Calculated properties

hexagonal Ti3Ni4 (space group P-6m2, no. 187) | r2SCAN | theoretical bandgap 0.0 eV
trigonal Ca2MgBr6 (space group P-31m, no. 162) | HSE06 | theoretical bandgap 5.5 eV
monoclinic CsCoO2 (space group P2_1, no. 4) | r²SCAN+U | theoretical bandgap 1.6 eV
cubic MgTe (space group Pm-3n, no. 223) | HSEsol | theoretical bandgap 3.0 eV [measured: MgTe (phase not stated): band gap = 3.5 eV (approximate)]
cubic Cs2NaMoF6 (space group Fm-3m, no. 225) | r²SCANh | theoretical bandgap 4.2 eV
cubic Li3YO3 (space group Pm-3m, no. 221) | r2SCAN | theoretical bandgap 2.3 eV
rhombohedral Hf2CO2 (space group R-3m, no. 166) | HSE06 | theoretical bandgap 1.7 eV
monoclinic NaSnO(AsO4) (space group C2/c, no. 15) | PBE | theoretical bandgap 2.1 eV
triclinic Cs2Cd3Nb2S9 (space group P1, no. 1) | DD-r²SCANH with spin-orbit coupling | theoretical bandgap 3.9 eV
hexagonal AgFe3O6 (space group P6_3/mcm, no. 193) | r²SCAN+U | theoretical bandgap 0.5 eV
monoclinic La2Bi4O6Te3 (space group C2/m, no. 12) | r²SCAN+rVV10 | theoretical bandgap 0.9 eV
rhombohedral PbMg(CO3)2 (space group R-3, no. 148) | r²SCANh | theoretical bandgap 5.6 eV
Ni2O3 (space group R-3) | r²SCAN+U | theoretical bandgap 0.7 eV
trigonal Fe9NbO16 (space group P3m1, no. 156) | r²SCANh | theoretical bandgap 2.0 eV
monoclinic Sr3Sm4O9 (space group C2/m, no. 12) | r2SCAN (remark: 4f levels left out) | theoretical bandgap 3.3 eV
KPaF6 (space group P-31c) | HSE06 | theoretical bandgap 6.9 eV